When Li2NiAlO4 (C2/m, #12) is calculated with GGA-PBEsol, the volume is 8.1 Å³ per atom.
When ordered InP0.4As0.6 (Cm, #8) is calculated with GGA-PBEsol, the volume is 27.1 Å³ per atom.